DFT results

At the B2GP-PLYP-D3(BJ)//ωB97X-D3(BJ) level, the gas-phase dissociative electron attachment e⁻ + nBu → CH3CH2CH2CH + H⁻ (parent molecule: butyl radical) (remark: not checked against measurements; a ground state's spin is unsure) shows a reaction threshold energy from thermochemistry at 0 K of 4.02 eV.
At the CCSD(T)//ωB97X-D3(BJ) level, the reaction Ir(CO)(NO)(g) + e⁻ → Ir(CO)⁺(g) + NO(g) + 2e⁻ (remark: not checked against measurements; a large triples correction) shows a reaction threshold energy from thermochemistry at 0 K of 11.29 eV.
At the r²SCAN-D4//ωB97X-D3(BJ) level, the gas-phase dissociative electron attachment e⁻ + GeMe(OH)2 → Ge(OH)2 + CH3⁻ (remark: not checked against measurements) shows a reaction threshold energy from thermochemistry at 0 K of 1.11 eV.
According to ωB97M-V//ωB97X-D3(BJ), the gas-phase dissociative ionization e⁻ + W(tBu)Cl5 → WCl5 + tBu⁺ + 2 e⁻ (remark: not checked against measurements) has a reaction threshold energy from thermochemistry at 0 K of 7.07 eV.
At the PBE0-D3(BJ)//ωB97X-D3(BJ) level, the gas-phase dissociative ionization e⁻ + TiCl(NMe2) → TiCl⁺ + NMe2 + 2 e⁻ (remark: not checked against measurements) shows a reaction threshold energy from thermochemistry at 0 K of 10.53 eV.
At the CCSD(T)//ωB97X-D3(BJ) level, the dissociative attachment process e + AsH₂(SiH₃) → H⁻ + AsH(SiH₃) in the gas phase (remark: not checked against measurements) shows a reaction threshold energy from thermochemistry at 0 K of 2.38 eV.
According to CCSD(T)//ωB97X-D3(BJ), the gas-phase electron-impact dissociative ionization RuO₂Br + e⁻ → Br⁺ + RuO₂ + 2e⁻ (remark: not checked against measurements; some of this molecule's thresholds have a large triples correction) has a reaction threshold energy from thermochemistry at 0 K of 14.49 eV.
According to PBE0-D3(BJ)//ωB97X-D3(BJ), SH⁻ formation via Y atom loss upon electron attachment to gas-phase Y(SH) (remark: not checked against measurements; an atom's spin-orbit lowering may be too small) has a reaction threshold energy from thermochemistry at 0 K of 1.61 eV.
According to r²SCAN-D4//ωB97X-D3(BJ), the gas-phase ion-pair formation e⁻ + SnCl3(StBu) → SnCl3⁻ + StBu⁺ (rearranged) + e⁻ (remark: not checked against measurements) has a reaction threshold energy from thermochemistry at 0 K of 4.95 eV.
According to ωB97M-V//ωB97X-D3(BJ), the gas-phase dissociative ionization e⁻ + Zr(NH2)(NMe2) → Zr(NMe2)⁺ (rearranged) + NH2 + 2 e⁻ (remark: not checked against measurements; a ground state's spin is unsure; spin-contaminated) has a reaction threshold energy from thermochemistry at 0 K of 9.99 eV.
At the B2GP-PLYP-D3(BJ)//ωB97X-D3(BJ) level, the gas-phase dissociative ionization e⁻ + AlCl(OtBu) → AlCl + OtBu⁺ (rearranged) + 2 e⁻ (remark: not checked against measurements) shows a reaction threshold energy from thermochemistry at 0 K of 8.82 eV.
At the r²SCAN-D4//ωB97X-D3(BJ) level, gas-phase negative ion formation via e⁻ + CHF₂OCH₃ → CHF₂OCH₂⁻ + H (parent molecule: difluoromethyl methyl ether) (remark: not checked against measurements) shows a reaction threshold energy from thermochemistry at 0 K of 3.44 eV.
According to ωB97M-V//ωB97X-D3(BJ), gas-phase negative ion formation via e⁻ + WHCl₄ → WCl₄⁻ + H (remark: not checked against measurements) has a reaction threshold energy from thermochemistry at 0 K of -0.47 eV.
According to B2GP-PLYP-D3(BJ)//ωB97X-D3(BJ), the gas-phase dissociative electron attachment e⁻ + TiCpF → TiF⁻ + Cp (remark: not checked against measurements) has a reaction threshold energy from thermochemistry at 0 K of 3.62 eV.
At the ωB97M-V//ωB97X-D3(BJ) level, the gas-phase dissociative ionization e⁻ + AsHMe2 → AsMe2⁺ + H + 2 e⁻ (remark: not checked against measurements) shows a reaction threshold energy from thermochemistry at 0 K of 10.80 eV.
According to ωB97M-V//ωB97X-D3(BJ), dissociative electron attachment to gas-phase MoCl₄(OH) forming OH⁻ and MoCl₄ (remark: not checked against measurements) has a reaction threshold energy from thermochemistry at 0 K of 0.69 eV.